pristine Cu(111), ordered monolayer of the alkyne C10H18 (R-C≡CH → RCC* + ½ H2, R = octyl), 2-molecule cell, 5.21 molecules/nm²
functional: BEEF-vdW on rev-vdW-DF2 geometries
remark: not checked against measurements
energy of reaction per attached molecule starting from the unfunctionalised substrate and the gas (negative if downhill): -0.64 eV
bare-substrate work function: 4.99 eV

pseudomorphic Ir overlayer on Au(110), 3 ML thick
functional: r2SCAN+rVV10
remark: two layers have merged into one denser, buckled layer
surface work function: 5.44 eV
shortest interfacial bond length to substrate Au: 2.78 Å
first-layer Bader charge per atom: 0.06 e
absolute Hirshfeld spin moment per atom of the top layer: 0.00 μ_B
surface-layer d-band centre with respect to the Fermi level: -2.49 eV

cleavage of the Si–Si bond in the Si cluster model Si(OH)3-SiH3 by HF in water, 2 additional explicit water molecules, 1 M etchant, associative mechanism
functional: LC-ωPBE-D3(BJ)/SMD//B3LYP-D4
remark: this method missed its lab check
activation free energy at 25 °C (largest rise from the reactants or any earlier minimum): 105.2 kJ mol⁻¹
log10 k (Eyring, per bond, k in s⁻¹, 25 °C, 1 M etchant): -5.6

OH-terminated amorphous HfO2 (6.7 OH nm⁻²), surface O atom (bonded to 2 H and Hf; donating an H bond to O; 1.1 Å below the adsorbate-free surface's top heavy atom) beside reacted MoOCl4 (split into Cl3MoO (on O) and Cl (on Hf)), surface concentration Γ = 0.84 nm⁻²
functional: PBEsol ΔSCF on r2SCAN+rVV10 geometries
remark: its lab check passed, but had no case like this; one small patch, and a learned potential made the glass; other products may be lower
O 1s XPS binding energy referred to the vacuum level of the surface before adsorption and calibrated to a single measured peak: 538.27 eV
XPS chemical shift of O 1s from the substrate component: 3.76 eV

wurtzite ZnO with Ti on 2.08% of the cation sites and compensating vacancies on 2.08% of the cation sites, stress-free, one quasi-random Zn46TiO48 cell
functional: DFT-LDA
remark: not checked against measurements
unit-cell parameter a: 3.191 Å
c lattice parameter: 5.153 Å

GaN (space group P63mc, No. 186), silicon on a nitrogen site at an I1-type (0001) stacking fault, in the q = -1 charge state
functional: HSE06 on r2SCAN geometries
remark: not checked against measurements
dopant segregation energy at the site closest to the fault plane, taken from the side of the polar fault with the lower dopant energy, negative values meaning segregation is favored: -0.081 eV

interstitial H in amorphous Ga2O3, mean over sites
functional: HSE06 (relaxed in HSE06)
remark: a learned potential made the glass; probably too shallow; leaves out levels buried in the valence band, so may be too shallow
occupied Kohn–Sham level of H with respect to the conduction-band bottom at charge -1: -3.01 eV

low-density a-InGaZnO4 (ρ = 5.53 g/cm³), Zn atom (bonded to 4 O; 2.48 Å from the defect) at interstitial H (charge -1; as a hydroxyl; nearest metals Zn at 2.5 Å, Zn at 2.5 Å, Zn at 2.7 Å, Zn at 3.2 Å and Zn at 3.6 Å)
functional: LAK on r2SCAN geometries
remark: such values missed their lab check; a learned potential made the glass; it may ionize in a larger cell; metals trap two of the electrons, and in HSE06 such forms are almost never as stable as charge +1; includes a lasting rearrangement of the glass
C_Q (e²qQ/h) of ⁶⁷Zn: 10.4 MHz

the intermediate in the aqueous oxidation of the Ge-Ge bond of Ge(OH)3-GeH3 (a cluster model of germanium) by HO2⁻, 3 further explicit waters, etchant at 1 mol/L, multistep oxidation; at this point: adduct
functional: B3LYP-D4/C-PCM
length of the Ge–Ge bond to the leaving group: 2.448 Å

the reaction CH3NCH2CHN(CH2)CH3* → CH3N(CH2)CHCHNCH3* + H* on Co/Si-terminated CoSi(100)
functional: RPBE//rev-vdW-DF2
Ea from the adsorbed reactant: 1.18 eV

a Si vacancy near the interface of SiO2 on Si(001) under 1.5% biaxial tension, 2.1 Å into the Si from interface 1, at a site bonded to 4 Si
functional: HISS
remark: one site in one model; a metastable level in HSE06; the defect moves or rebonds away from this site; includes a wider rearrangement of the stack; the same calculation in HSE06 missed its lab check
trap energy ET − EV for the +2/+1 transition, referenced to the Si valence band: 0.30 eV
trap energy ET − EV for the +1/0 transition, referenced to the Si valence band: 0.35 eV

a bilayer of α-In2Se3 (fourfold side up) on α-In2Se3 (fourfold side down) in AbBcA BaCcB stacking, sites lettered from the bottom, anions in capitals, in an applied vertical field D/ε0, positive upward, atoms held fixed
functional: r2SCAN+rVV10
remark: not checked against measurements
perpendicular electronic 2D polarizability α2D/ε_0 (slope of potential step vs. external field): 16.93 Å

dissociation of adsorbed SiCl3I into SiCl2I* and Cl* on Si-terminated Mo3Si(110)
functional: rev-vdW-DF2
remark: DFT didn't follow the whole path
dTS(Si-Cl), breaking bond: 2.12 Å
magnitude of the TS imaginary frequency with the slab atoms held fixed: 70 1/cm
net Bader charge of the adsorbate at the transition state: -0.21 e
ΔZPE‡ (forward): -0.02 eV

aqueous Si-Ge scission with HF as the etching species (Si(SiH3)2(OH)-GeH3 cluster for SiGe), 3 additional explicit water molecules, 1 M etchant, associative mechanism
functional: PBE0-D3(BJ)/SMD//B3LYP-D4
remark: this method missed its lab check; ωB97M-V's barriers for Ge and SiGe are far above those from measured etch rates
activation free energy at 25 °C (largest rise from the reactants or any earlier minimum): 78.4 kJ mol⁻¹
log10 k (Eyring, per bond, k in s⁻¹, 25 °C, 1 M etchant): -0.9

atomic F adsorbed on Mo(110)
functional: optB88-vdW//rev-vdW-DF2
remark: the same calculation in rev-vdW-DF2 missed its lab check on binding energies
adsorption Gibbs free energy ΔG_ads(T, p) at T = 200 °C and p = 10 Pa, harmonic approximation: -4.17 eV
adsorption Gibbs free energy ΔG_ads(T, p) at T = 300 °C and p = 10 Pa, harmonic approximation: -3.96 eV
adsorption Gibbs free energy ΔG_ads(T, p) at T = 400 °C and p = 10 Pa, harmonic approximation: -3.75 eV

gas-phase HCl activation by RhCl(CO) through oxidative addition to yield RhHCl2(CO)
functional: transition-state theory with Eckart tunneling on PBE0-D3(BJ)//ωB97X-D3(BJ)
remark: the same calculation in ωB97M-V missed its lab check on rates; needs a change of spin, so may be far slower; may be far slower at low pressure; a path in another spin may be far faster
log10 of the HPL rate coefficient (cm³ molecule⁻¹ s⁻¹) on the triplet PES at 100 °C: -16.9
log10 of the HPL rate coefficient (cm³ molecule⁻¹ s⁻¹) on the triplet PES at 200 °C: -15.8
log10 of the HPL rate coefficient (cm³ molecule⁻¹ s⁻¹) on the triplet PES at 300 °C: -15.0
log10 of the HPL rate coefficient (cm³ molecule⁻¹ s⁻¹) on the triplet PES at 400 °C: -14.4